DFT results

crystal; symmetry; system; theory; remark; result
tantalum–rhenium neutral-atom pair in isolation; -; lowest electronic state found, interaction energy divided by the bare nuclear Coulomb repulsion; scalar-relativistic r2SCAN; not checked against measurements; "screening function φ(0.45 Å) 0.0413; screening function φ(0.5 Å) 0.0323; screening function φ(0.6 Å) 0.0196; screening function φ(0.7 Å) 0.0123; screening function φ(0.8 Å) 0.00789; screening function φ(0.9 Å) 0.00511"
isolated slab with 5 metal-atom layers built from bulk P21/c ZrO2 in the (-111) orientation; -; with 4 adsorbed HF per face in a 44 Å² surface unit cell; one-shot HSE06 on r2SCAN+rVV10 orbitals and geometries; "this method missed its lab check; sensitive to the arrangement of H; the k-mesh can miss a band edge"; ionization energy from the bulk VBM averaged over both surfaces 7.47 eV
amorphous SiO2 surface with an OH density of 4.1 nm⁻²; -; "dichlorobis(cyclopentadienyl)hafnium adsorbed on a full inhibitor layer of (dimethylamino)trimethylsilane (bound by SiMe3(NMe2) + H* → SiC3H9* + C2H7N; 2.8 per nm²), less one molecule per cell,, 1.45 nm² of surface per supercell"; r2SCAN+rVV10; "one patch of a glass that a learned potential made; the slab has a lower form"; "closest approach of the molecule's H to any surface O atom 2.35 angstrom; Hf height of the precursor above the pristine layer's top heavy atom 1.0 angstrom; Bader net charge of the adsorbate 0.01 e"
amorphous gallium-zinc oxide (5:1 Ga:Zn); -; "H atom (neighbours Ga at 1.71 Å (which has 4 O), Ga at 1.84 Å (3 O); nearest O at 2.47 and 2.60 Å) at an O vacancy holding one H (charge 0; as H on metal; the missing O was bonded to 3 Ga; nearest metals Ga at 1.7 Å, Ga at 1.9 Å, Ga at 2.1 Å, Ga at 3.4 Å and Ga at 3.5 Å)"; r2SCAN meta-GGA; "a learned potential made the glass; it may ionize in a larger cell; this form is never the stable one in HSE06"; s-projected atomic spin population (PAW sphere) 0.039 electrons
aqueous etching reaction in which HF acts with ethanoic acid to split the Si–N bond of Si(NHSiH3)2F-NHSiH3 (a model cluster for Si3N4); -; microsolvated by 3 additional H2O, c(preassociated etchant) = 1 mol/L, associative path; PBE0-D3(BJ)/SMD//B3LYP-D4; this method missed its lab check; ΔG(separated reactants → product complex) at 25 °C -29.4 kJ mol⁻¹
Si–O bond-breaking reaction of the SiO2 model cluster SiF3-OSiH3 with HF and HCl in water; -; microsolvated by 3 additional H2O, c(preassociated etchant) = 1 mol/L, associative path; r2SCAN-D4/SMD//B3LYP-D4; this method missed its lab check; "free energy of the pre-reaction complex with respect to the isolated reactants at 25 °C 22.6 kJ mol⁻¹; Gibbs free energy of the first transition state (Si-F bond formation and H transfer) relative to the separated reactants at 25 °C 34.0 kJ mol⁻¹; G(first intermediate, adduct) − G(separated reactants) at 25 °C 23.9 kJ mol⁻¹; ΔG(separated reactants → adduct Int2) at 25 °C 32.1 kJ mol⁻¹; Int3 adduct free energy vs. free reactants (25 °C) 16.8 kJ mol⁻¹; free-energy change at 25 °C on going from the separated reactants to the fourth transition state (in which Si–O breaks and H is transferred) 40.2 kJ mol⁻¹"
Ni(CH2CHCH2)(CH2CHCH) on the (111) surface of nickel; -; -; optB88-vdW//rev-vdW-DF2; the same calculation in rev-vdW-DF2 missed its lab check; formation energy, ΔE_form, using solid Ni, CH4 gas and H2 gas as references 5.34 eV
the gas-phase reaction GeHEt3 → GeHEt2 + Et; -; -; a collision-limit estimate on r2SCAN-D4//PBE0-D3(BJ); not checked against measurements; "upper bound on log10(k∞/s⁻¹) at 200 °C -11.2; upper bound on log10(k∞/s⁻¹) at 300 °C -5.6; upper bound on log10(k∞/s⁻¹) at 400 °C -1.7"
amorphous In-Ga-Zn oxide (In:Ga:Zn = 2:1:2); -; "Ga atom (bonded to 4 O; to 5 O without the defect; 2.19 Å from the defect) at an O vacancy holding one H (charge +1; as H on metal; the missing O was bonded to 1 In, 1 Ga and 2 Zn; nearest metals Zn at 2.0 Å, Zn at 2.0 Å, Ga at 2.2 Å, In at 2.9 Å and Zn at 3.1 Å)"; HSE06 on r2SCAN geometries; "such values missed their lab check; a learned potential made the glass; includes a lasting rearrangement of the glass"; C_Q(⁷¹Ga) 48.3 MHz
cubic diamond (carbon); -; Cl interstitial defect (Cl_i), q = +1; PBEsol (partly with r2SCAN force constants) + T-matrix; "not checked against measurements; from a small supercell, whose images affect the defect strongly"; resonance frequency for phonon scattering 5.8 THz
gas-phase oxidative addition Ru(C2H5)Cp(CO) + NH3 → RuH(C2H5)(NH2)Cp(CO); -; -; transition-state theory with Eckart tunneling on r2SCAN-D4//ωB97X-D3(BJ); "the same calculation in ωB97M-V missed its lab check on rates; may be far slower at low pressure"; "log10 of the bimolecular rate constant in cm³/(molecule·s) at 100 °C (high-pressure limit) -24.8; log10 of the bimolecular rate constant in cm³/(molecule·s) at 200 °C (high-pressure limit) -22.4; log10 of the bimolecular rate constant in cm³/(molecule·s) at 300 °C (high-pressure limit) -20.8; log10 of the bimolecular rate constant in cm³/(molecule·s) at 400 °C (high-pressure limit) -19.6"
Si0.5Ge0.5(100)-(2×1), with one Cl on each dimer atom; -; "etch step (*Ge)2GeCl2 + Cl2(g) → (*Ge)GeCl3 + *GeCl (Cl2 breaking the Ge-Ge back bond; once the site has reacted with 1 Cl2), at a site where one Ge atom starts bonded to Cl at 2.14, Cl at 2.25, Ge at 2.43, Ge at 2.53 Å, 1.22 nm² cell"; ωB97M-V//r2SCAN+rVV10 with a CCSD(T) cluster correction; "not checked against measurements; includes the strain of a crowded layer; one random arrangement of the alloy"; "adsorption energy before reaction (negative if bound) -0.18 eV; E(product) − E(separated reactants) -2.29 eV"
clean Si0.25Ge0.75(001)-2×1; -; "band of the rock of SiH3 bonded to Si (mixed with the motion of the slab's own bonds; 2 modes per cell) at the reacting site after the step SiH4(g) → SiH3* + H* (at the two atoms of one dimer (bare Si and bare Si)), computational cell 2.5 nm² in area"; r2SCAN+rVV10; the product may have lower forms; "ν̃_harm of the band's lowest-wavenumber component 516 cm-1; harmonic wavenumber of the highest mode in the band 524 cm-1"
F on O's site in amorphous Ga-Zn oxide (Ga:Zn = 1:2); -; at an O site originally bonded to Ga at 1.86 Å, Ga at 1.87 Å, Zn at 2.00 Å; DD-PBE0; "a learned potential made the glass; not checked against measurements; one site in one model; includes a lasting rearrangement of the glass"; (+1/-1) thermodynamic transition level below the conduction band edge 0.10 eV
β-Ga2O3 (space group C2/m) doped with 3.2×10²¹ cm⁻³ H (5.56% substitution on the O sublattice); -; ordered neutral dopants, 3 Ga neighbors (1 tetrahedral), undoped-host lattice (r2SCAN), site sym. m, w/o SOC; HSE06 on r2SCAN geometries; "not checked against measurements; another form is close in energy, and other methods may prefer it; its carriers are neither clearly free nor bound"; calculated change in the gap between the host-like VBM and CBM on doping 0.366 eV
baddeleyite-type hafnium oxide; -; N–F complex (N_O–F_O), minimum-energy configuration at every charge state; HSE06 hybrid DFT; "the supercell may bias an open shell's anisotropy; unreliable, as a carrier is only weakly bound; not checked against measurements"; "ε(0/-1) − E_VBM at ΔV/V = -1.5% (hydrostatic) 5.714 eV; ε(0/-1) − E_VBM at ΔV/V = +1.5% (hydrostatic) 5.627 eV; (0/-1) charge transition level above the VBM at -2% biaxial strain in the (001) plane 5.771 eV; (0/-1) charge transition level above the VBM at +2% biaxial strain in the (001) plane 5.575 eV; thermodynamic transition level ε(0/-1) relative to the valence band maximum, uniaxial stress along [100] giving -1% strain 5.721 eV; thermodynamic transition level ε(0/-1) relative to the valence band maximum, uniaxial stress along [100] giving +1% strain 5.602 eV"
adlayer of N(CH3)2 on the Si-terminated (111) surface of C54 TiSi2; -; slab area 1.36 × 10⁻¹⁴ cm² per cell; RPBE//rev-vdW-DF2; not checked against measurements; "average formation energy ΔE_form per adsorbed species at 0.7 adsorbates/nm², with gaseous CH4, NH3 and H2 as references 2.11 eV; average formation energy ΔE_form per adsorbed species at 2.2 adsorbates/nm², with gaseous CH4, NH3 and H2 as references 2.12 eV; average formation energy ΔE_form per adsorbed species at 2.9 adsorbates/nm², with gaseous CH4, NH3 and H2 as references 2.13 eV; average formation energy ΔE_form per adsorbed species at 3.7 adsorbates/nm², with gaseous CH4, NH3 and H2 as references 2.21 eV; average formation energy ΔE_form per adsorbed species at 5.1 adsorbates/nm², with gaseous CH4, NH3 and H2 as references 2.59 eV"
m-phase Hf0.5Zr0.5O2 (P21/c) with a titanium content of 25% of all cations; -; zero stress, one Hf12Zr12Ti8O64 special quasirandom structure (SQS); r2SCAN+rVV10; not checked against measurements; relative energy (polar Pca2_1 phase = 0) -58.2 meV per formula unit
amorphous indium gallium zinc oxide with an atomic ratio of In:Ga:Zn = 10:1:1; -; "Zn atom (bonded to 5 O; 2.16 Å from the defect) at an O vacancy (charge +2; the missing O was bonded to 2 In and 1 Zn; nearest metals In at 2.1 Å, Zn at 2.2 Å, In at 2.6 Å, In at 3.3 Å and In at 3.4 Å)"; r2SCAN meta-GGA; "such values missed their lab check; a learned potential made the glass"; "electric quadrupole interaction constant C_Q(⁶⁷Zn) 19.9 MHz; quadrupole asymmetry parameter η 0.85"
wurtzite ZnO with S on 2.08% of the anion sites; -; stress-free, Zn48O47S cell; HSE06 hybrid DFT; the same calculation in r2SCAN+rVV10 missed its lab check; "ion-clamped dielectric constant perpendicular to c 3.77; electronic contribution-only relative permittivity ε_∞,33, 3 ∥ c 3.84"
ScSi; Cmcm; (010) surface, outer planes as cut: Sc/Sc/Si/Si at depths of 0.0/2.2/2.8/4.4 Å, axes: 4.0 × 9.9 × 3.7 Å; r2SCAN+rVV10//rev-vdW-DF2; not checked against measurements; E_vac − E_F 2.86 eV
amorphous Si3N4 with 4.3 NH2 and 4.3 NH per nm²; -; "TiCl4 adsorbed on a full inhibitor layer of acetylacetone (enol) (bound by Hacac + NH2* → C5H7O2* + NH3; 3.4 per nm²), less one molecule per cell,, 1.16 nm² cell, gas at 10 Pa"; transition-state theory on r2SCAN+rVV10; "not checked against measurements; one patch of a glass that a learned potential made; the slab has a lower form; with estimated vibrations"; base-10 logarithm of the equilibrium fractional coverage of the intact adsorbate at 250 °C, without reactions -3.5
Fe in place of Ti paired with a vacancy of O at the head-to-tail 90° domain wall on (101) in tetragonal PbTiO3; -; charge +1, defect at (0.5, 0.5, 0.5) and (1, 0.5, 0.5) of the non-polar parent's cell, one defect per 89 Å² of wall; r2SCAN+rVV10; "not checked against measurements; a lower bound"; intrinsic domain-wall motion barrier (no defect) for the same wall area 0.043 eV
the gas-phase dissociative electron attachment e⁻ + GeH2(CO) → GeH(CO)⁻ + H; -; -; B2GP-PLYP-D3(BJ)//ωB97X-D3(BJ); not checked against measurements; 0 K thermochemical limit for the reaction 1.34 eV